DFT results

| compound | space group | system | theory | remark | result |
|---|---|---|---|---|---|
| tetragonal Zr2Cd | I4/mmm, #139 | on the lattice of Zr2Ag | r²SCAN | - | density of electronic states g(E) within roughly 0.2 eV on either side of the Fermi level 0.987 states/eV per atom; ⟨v_F⟩ 3.460 10⁵ m/s |
| ThRu3Si2 | P6/mmm | +3% biaxial strain in the (11-20) plane, other dimensions held | r²SCAN | - | density of electronic states g(E) within roughly 0.2 eV on either side of the Fermi level 0.665 states/eV per atom; strain-induced change in total energy 42.15 meV/atom; average in-plane stress (σ_xx + σ_yy)/2 (tensile > 0) 12.54 GPa |
| NiCu | P-6m2 | - | PW91 | doubtful | density of electronic states g(E) within roughly 0.2 eV on either side of the Fermi level 0.858 states/eV per atom; spin polarization around the Fermi energy -21.43 %; maximum spin magnetic moment on a single atom 0.168 Bohr magnetons |
| rhombohedral CdSnSeTe | R3m, #160 | - | LDA | - | density of electronic states g(E) within roughly 0.2 eV on either side of the Fermi level 0.173 states/eV per atom; ⟨v_F⟩ 4.979 10⁵ m/s |
| VWO5 | Amm2 | - | PBE | - | density of electronic states g(E) within roughly 0.2 eV on either side of the Fermi level 0.315 states/eV per atom; spin polarization around the Fermi energy 75.39 %; maximum spin magnetic moment on a single atom 0.662 Bohr magnetons |
| tetragonal MnFeCo | I4mm, #107 | +3.38% shear strain between [100] and [001] | PBE | doubtful | density of electronic states g(E) within roughly 0.2 eV on either side of the Fermi level 1.501 states/eV per atom; ⟨v_F⟩ 2.505 10⁵ m/s; spin polarization around the Fermi energy -28.01 %; maximum spin magnetic moment on a single atom 1.878 Bohr magnetons; strain-induced change in total energy 5.803 meV/atom; shear stress τ 5.077 GPa |
| GaVC2 | P3m1 | +1.5% uniaxial strain along [0001] | PBE | - | density of electronic states g(E) within roughly 0.2 eV on either side of the Fermi level 0.285 states/eV per atom |
| trigonal InPN2 | P3m1, #156 | - | PBE | - | density of electronic states g(E) within roughly 0.2 eV on either side of the Fermi level 0.131 states/eV per atom |
| AgSn2Sb2 | P-3m1 | at 2 GPa | r²SCAN | - | density of electronic states g(E) within roughly 0.2 eV on either side of the Fermi level 0.467 states/eV per atom |
| orthorhombic MoAg | Cmmm, #65 | - | r²SCAN | - | density of electronic states g(E) within roughly 0.2 eV on either side of the Fermi level 0.692 states/eV per atom; ⟨v_F⟩ 5.676 10⁵ m/s |
| tetragonal YBaCuFeO5 | P4mm, #99 | +3% uniaxial strain along [001] | rSCAN | - | density of electronic states g(E) within roughly 0.2 eV on either side of the Fermi level 0.100 states/eV per atom; spin polarization around the Fermi energy 26.95 %; maximum spin magnetic moment on a single atom 3.628 Bohr magnetons |
| orthorhombic BaSrRu2O6 | Imm2, #44 | - | r²SCAN | - | density of electronic states g(E) within roughly 0.2 eV on either side of the Fermi level 0.270 states/eV per atom; spin polarization around the Fermi energy -77.88 %; maximum spin magnetic moment on a single atom 1.440 Bohr magnetons |
| hexagonal LiTaNCl | P-6m2, #187 | - | WC | - | density of electronic states g(E) within roughly 0.2 eV on either side of the Fermi level 0.526 states/eV per atom |
| orthorhombic IrGe | Pnma, #62 | +1% biaxial strain in the (001) plane | PBEsol | - | density of electronic states g(E) within roughly 0.2 eV on either side of the Fermi level 0.573 states/eV per atom; strain-induced change in total energy 2.492 meV/atom; average in-plane stress (σ_xx + σ_yy)/2 (tensile > 0) 2.797 GPa |
| orthorhombic TiSi | Cmmm, #65 | - | PBE | - | density of electronic states g(E) within roughly 0.2 eV on either side of the Fermi level 0.596 states/eV per atom; ⟨v_F⟩ 4.301 10⁵ m/s |
| L12 TiCo3 | Pm-3m | at 16 GPa | r²SCAN | doubtful | density of electronic states g(E) within roughly 0.2 eV on either side of the Fermi level 0.781 states/eV per atom; ⟨v_F⟩ 3.087 10⁵ m/s; spin polarization around the Fermi energy -89.76 %; maximum spin magnetic moment on a single atom 1.183 Bohr magnetons |
| tetragonal WMoCo6 | P4/mmm, #123 | - | PBE | - | density of electronic states g(E) within roughly 0.2 eV on either side of the Fermi level 0.723 states/eV per atom; spin polarization around the Fermi energy -12.58 %; maximum spin magnetic moment on a single atom 0.340 Bohr magnetons |
| Mo6AlIn | Pm-3 | - | PBEsol | - | density of electronic states g(E) within roughly 0.2 eV on either side of the Fermi level 0.510 states/eV per atom |
| AuAgGa2 | Fm-3m | - | PBEsol+D3(BJ) | - | density of electronic states g(E) within roughly 0.2 eV on either side of the Fermi level 0.382 states/eV per atom; ⟨v_F⟩ 10.67 10⁵ m/s |
| monoclinic TaPtSe2Te2 | P2/m, #10 | - | PBE+D3(BJ) | - | density of electronic states g(E) within roughly 0.2 eV on either side of the Fermi level 0.637 states/eV per atom |
| hexagonal HfNbC2 | P-6m2, #187 | - | PW91 | - | density of electronic states g(E) within roughly 0.2 eV on either side of the Fermi level 0.695 states/eV per atom; ⟨v_F⟩ 2.995 10⁵ m/s |
| orthorhombic Ta2WMo3 | Amm2, #38 | +4.5% shear strain between [001] and [100] | PBE | - | density of electronic states g(E) within roughly 0.2 eV on either side of the Fermi level 0.518 states/eV per atom; strain-induced change in total energy 11.51 meV/atom; shear stress τ 4.963 GPa |
| tetragonal LaIrGe | I4_1md, #109 | +1.6% uniaxial strain along [001] | revTPSS | - | density of electronic states g(E) within roughly 0.2 eV on either side of the Fermi level 0.618 states/eV per atom; strain-induced change in total energy 1.462 meV/atom; σ (uniaxial, tension positive) 1.344 GPa |
| beta-tin Si | I41/amd | - | r²SCAN | - | density of electronic states g(E) within roughly 0.2 eV on either side of the Fermi level 0.337 states/eV per atom; ⟨v_F⟩ 13.11 10⁵ m/s |